Calculated properties

HSE06 (partly with r2SCAN force constants) + T-matrix and Boltzmann transport predicts that an erbium-on-indium substitution in bixbyite In2O3 (Ia-3, No. 206) (C2-symmetric In site, charge +2, no free-carrier scattering, 1e20 defects/cm³) (remark: the same calculation in r2SCAN missed its lab check on dopants that give free carriers; the defect's scattering is probably a little low) has an average defect scattering rate of 0.5 THz phonons from the force-constant difference alone of 0.054 ns⁻¹, an average defect scattering rate of 1 THz phonons from the force-constant difference alone of 0.82 ns⁻¹, an average defect scattering rate of 1.5 THz phonons from the force-constant difference alone of 4.1 ns⁻¹, an average defect scattering rate of 2 THz phonons from the force-constant difference alone of 14 ns⁻¹, an average defect scattering rate of 3 THz phonons from the force-constant difference alone of 75 ns⁻¹ and an average defect scattering rate of 4 THz phonons from the force-constant difference alone of 78 ns⁻¹.

r2SCAN + T-matrix and Boltzmann transport gives substitutional Ir on the Ga site (Ir_Ga) in zinc-blende GaAs (charge state +1, 1 unpaired electron, free-carrier scattering neglected, defect concentration 1 × 10²⁰ cm⁻³) (remark: this method missed its lab check on dopants that give free carriers; the defect's scattering is probably a little low; leaves out scattering by the defect's spin or reorientation; rough, as its electronic state depends on the k-points) an average defect scattering rate of 0.5 THz phonons from the force-constant difference alone of 0.57 ns⁻¹, an average defect scattering rate of 1 THz phonons from the force-constant difference alone of 30 ns⁻¹, an average defect scattering rate of 1.5 THz phonons from the force-constant difference alone of 170 ns⁻¹, an average defect scattering rate of 2 THz phonons from the force-constant difference alone of 50 ns⁻¹, an average defect scattering rate of 3 THz phonons from the force-constant difference alone of 52 ns⁻¹ and an average defect scattering rate of 4 THz phonons from the force-constant difference alone of 8.8 ns⁻¹.

HSE06 (partly with r2SCAN force constants) + T-matrix and Boltzmann transport gives a Cr substitutional (Cr_Ge) in diamond-cubic Ge (neutral defect with 2 unpaired electrons, concentration 1 × 10²⁰ cm⁻³) (remark: the same calculation in r2SCAN missed its lab check; leaves out scattering by the defect's spin or reorientation; from a small supercell, whose images affect the defect strongly) an average defect scattering rate of 0.5 THz phonons from the force-constant difference alone of 0.084 ns⁻¹, an average defect scattering rate of 1 THz phonons from the force-constant difference alone of 1.7 ns⁻¹, an average defect scattering rate of 1.5 THz phonons from the force-constant difference alone of 22 ns⁻¹, an average defect scattering rate of 2 THz phonons from the force-constant difference alone of 120 ns⁻¹, an average defect scattering rate of 3 THz phonons from the force-constant difference alone of 66 ns⁻¹ and an average defect scattering rate of 4 THz phonons from the force-constant difference alone of 18 ns⁻¹.

HSE06 (partly with r2SCAN force constants) + T-matrix and Boltzmann transport gives a H interstitial defect (H_i) in zinc-blende ZnSe (1×10²⁰ cm⁻³ of defects in the +1 charge state, neglecting phonon-carrier scattering) (remark: the same calculation in r2SCAN missed its lab check on dopants that give free carriers; the defect's scattering is probably a little low; rough, as an atom is too loosely held to be harmonic) an average defect scattering rate of 0.5 THz phonons from the force-constant difference alone of 0.52 ns⁻¹, an average defect scattering rate of 1 THz phonons from the force-constant difference alone of 28 ns⁻¹, an average defect scattering rate of 1.5 THz phonons from the force-constant difference alone of 80 ns⁻¹, an average defect scattering rate of 2 THz phonons from the force-constant difference alone of 50 ns⁻¹ and an average defect scattering rate of 3 THz phonons from the force-constant difference alone of 42 ns⁻¹.

HSE06 (partly with r2SCAN force constants) + T-matrix and Boltzmann transport gives substitutional Cd on the Ga site (Cd_Ga) in beta-Ga2O3 (octahedrally coordinated Ga site, q = -1, defect density 1e20 cm⁻³, without phonon-carrier scattering) (remark: the same calculation in r2SCAN missed its lab check on dopants that give free carriers; the defect's scattering is probably a little low; the longest shear waves are probably too slow) an average defect scattering rate of 1 THz phonons from the force-constant difference alone of 0.16 ns⁻¹.

r2SCAN + T-matrix and Boltzmann transport predicts that interstitial Cu in AlSb (F-43m) (charge +1, no free-carrier scattering, 1e20 defects/cm³) (remark: this method missed its lab check on dopants that give free carriers; the defect's scattering is probably a little low) has an average defect scattering rate of 0.5 THz phonons from the force-constant difference alone of 0.0094 ns⁻¹, an average defect scattering rate of 1 THz phonons from the force-constant difference alone of 0.25 ns⁻¹, an average defect scattering rate of 1.5 THz phonons from the force-constant difference alone of 6.1 ns⁻¹, an average defect scattering rate of 2 THz phonons from the force-constant difference alone of 25 ns⁻¹ and an average defect scattering rate of 3 THz phonons from the force-constant difference alone of 34 ns⁻¹.

r2SCAN + T-matrix and Boltzmann transport gives interstitial As in ZnInGaO4 (R3m) (ordered model, charge +3, no free-carrier scattering, 1e20 defects/cm³) (remark: this method missed its lab check on dopants that give free carriers; the defect's scattering is probably a little low; the real, disordered material conducts heat much less well; rough, as an atom is too loosely held to be harmonic) an average defect scattering rate of 0.5 THz phonons from the force-constant difference alone of 3.5 ns⁻¹, an average defect scattering rate of 1 THz phonons from the force-constant difference alone of 9.9 ns⁻¹, an average defect scattering rate of 1.5 THz phonons from the force-constant difference alone of 48 ns⁻¹, an average defect scattering rate of 2 THz phonons from the force-constant difference alone of 130 ns⁻¹, an average defect scattering rate of 3 THz phonons from the force-constant difference alone of 120 ns⁻¹ and an average defect scattering rate of 4 THz phonons from the force-constant difference alone of 150 ns⁻¹.

PBEsol (partly with r2SCAN force constants) + T-matrix and Boltzmann transport predicts that substitutional Mn on the Ga site (Mn_Ga) in hexagonal GaN (charge state +2, 2 unpaired electrons, free-carrier scattering neglected, defect concentration 1 × 10²⁰ cm⁻³) (remark: the same calculation in r2SCAN missed its lab check on dopants that give free carriers; the defect's scattering is probably a little low; leaves out scattering by the defect's spin or reorientation; the change in the bonds probably reaches beyond the atoms calculated; from a small supercell, whose images affect the defect strongly) has an average defect scattering rate of 1 THz phonons from the force-constant difference alone of 0.017 ns⁻¹, an average defect scattering rate of 1.5 THz phonons from the force-constant difference alone of 0.10 ns⁻¹, an average defect scattering rate of 2 THz phonons from the force-constant difference alone of 0.38 ns⁻¹, an average defect scattering rate of 3 THz phonons from the force-constant difference alone of 2.9 ns⁻¹, an average defect scattering rate of 4 THz phonons from the force-constant difference alone of 18 ns⁻¹ and an average defect scattering rate of 6 THz phonons from the force-constant difference alone of 50 ns⁻¹.

HSE06 (partly with r2SCAN force constants) + T-matrix and Boltzmann transport predicts that substitutional Ge on the Zn site (Ge_Zn) in ZnTe (F-43m, no. 216) (neutral defects at 1e20 cm⁻³) (remark: the same calculation in r2SCAN missed its lab check; from a small supercell, whose images affect the defect strongly) has an average defect scattering rate of 0.5 THz phonons from the force-constant difference alone of 1.7 ns⁻¹, an average defect scattering rate of 1 THz phonons from the force-constant difference alone of 200 ns⁻¹, an average defect scattering rate of 1.5 THz phonons from the force-constant difference alone of 61 ns⁻¹ and an average defect scattering rate of 2 THz phonons from the force-constant difference alone of 36 ns⁻¹.